Calculated properties

| Crystal | Space group | Functional | Remark | Result |
|---|---|---|---|---|
| manganese iron copper antimonide Mn2FeCuSb2 | R3m | PET-OMat-S (machine-learned potential) | - | elastic constant C44 39.80 GPa; Poisson's ratio (Hill average) 0.306; longitudinal speed of sound in a polycrystal 4.405 km/s; transverse speed of sound in a polycrystal 2.328 km/s; elastic Debye temperature 297.1 K |
| MoIrAgCu intermetallic | P3m1 | MACE-MPA-0 (machine-learned potential) | - | elastic constant C44 35.56 GPa; Poisson's ratio (Hill average) 0.351; longitudinal speed of sound in a polycrystal 4.197 km/s; transverse speed of sound in a polycrystal 2.010 km/s; elastic Debye temperature 271.7 K |
| Cd4SSe2Te | P3m1 | PET-OMat-S (machine-learned potential) | - | elastic constant C44 13.60 GPa; Poisson's ratio (Hill average) 0.340; longitudinal speed of sound in a polycrystal 3.496 km/s; transverse speed of sound in a polycrystal 1.722 km/s; elastic Debye temperature 184.3 K |
| Ag2FBr | P4/nmm | PBE+D3 | doubtful: the cell is unstable against strain in DFT | elastic constant C44 3.97 GPa; Poisson's ratio (Hill average) 0.410; longitudinal speed of sound in a polycrystal 2.932 km/s; transverse speed of sound in a polycrystal 1.146 km/s; elastic Debye temperature 142.1 K |
| Ag2CuSn intermetallic | P3m1 | SevenNet-0 (machine-learned potential) | - | elastic constant C44 13.02 GPa; Poisson's ratio (Hill average) 0.426; longitudinal speed of sound in a polycrystal 3.320 km/s; transverse speed of sound in a polycrystal 1.193 km/s; elastic Debye temperature 151.9 K |
| Sn4S7Se | R3m | MACE-MPA-0+D3(BJ) (machine-learned potential) | - | elastic constant C44 26.67 GPa |
| silver bismuth antimonide Ag4Bi3Sb | P-6m2 | MACE-MPA-0 (machine-learned potential) | - | elastic constant C44 22.12 GPa; Poisson's ratio (Hill average) 0.404 |
| rhenium manganese aluminum silicide ReMnAl2Si2 | P-4m2 | PET-OMat-S (machine-learned potential) | not the ground state | elastic constant C44 66.80 GPa |